r2SCAN-L gives a substitutional tungsten impurity at the vanadium site (13-fold site) in Pd2V3 [I4/mmm, No. 139] (1 in 15) (remark: doubtful: it includes the strain energy of another functional's geometry) a substitution energy of 0.53 eV.